Formula  Symmetry  Method  Result  experimental value
tetragonal KMn2AsTe  I4mm  DFT-r2SCAN  ρ_calc 4.37 g/cm3; atomization energy per atom 3.26 eV atom⁻¹  -
triclinic Sb2OCl8  P1  r²SCAN+D4  ρ_calc 3.02 g/cm3; ΔE vs. competing phases 21 meV/atom  -
hexagonal ScRh2Al3 intermetallic  P6/mmm  DFT-r2SCAN  ρ_calc 5.64 g/cm3; ΔE vs. competing phases 108 meV/atom; atomization energy per atom 5.17 eV atom⁻¹; Fermi-level density of states 0.59 per eV per atom  -
tetragonal sodium calcium chloride Na2CaCl4  I-42d  r²SCAN+rVV10  ρ_calc 2.39 g/cm3; ΔE vs. competing phases 31 meV/atom; atomization energy per atom 3.79 eV atom⁻¹  -
KMnFeS3  C2221  r²SCAN+rVV10  ρ_calc 2.98 g/cm3; ΔE vs. competing phases 45 meV/atom; atomization energy per atom 4.10 eV atom⁻¹  -
monoclinic rubidium silver gold bromide Rb2AgAuBr6  C2/m  r²SCAN+rVV10  ρ_calc 5.20 g/cm3; ΔE vs. competing phases 18 meV/atom; atomization energy per atom 2.75 eV atom⁻¹; Fermi-level density of states 0.21 per eV per atom  -
orthorhombic rubidium manganese chloride Rb3Mn2Cl8  Amm2  r²SCAN+U  ρ_calc 2.68 g/cm3; ΔE vs. competing phases 45 meV/atom; Fermi-level density of states 0.21 per eV per atom  -
NpB3  R-3m  DFT-PBE  ρ_calc 9.66 g/cm3; ΔE vs. competing phases 319 meV/atom; atomization energy per atom 6.09 eV atom⁻¹; Fermi-level density of states 0.98 per eV per atom  -
tetragonal strontium palladium copper silicide SrPd2Cu2Si4  P4_2mc  DFT-r2SCAN  ρ_calc 6.12 g/cm3; ΔE vs. competing phases 125 meV/atom; atomization energy per atom 4.39 eV atom⁻¹; Fermi-level density of states 0.30 per eV per atom  -
monoclinic antimony telluride  C2/m  r²SCAN+D4  ρ_calc 6.16 g/cm3; ΔE vs. competing phases 40 meV/atom  Sb2Te3 (tetradymite, R-3m): density = 6.44 g/cm³
GaAlO3  R32  DFT-r2SCAN  ρ_calc 5.30 g/cm3; atomization energy per atom 5.67 eV atom⁻¹  -
monoclinic lead mercury fluoride PbHgF8  C2/m  DFT-r2SCAN  ρ_calc 5.19 g/cm3; atomization energy per atom 2.55 eV atom⁻¹  -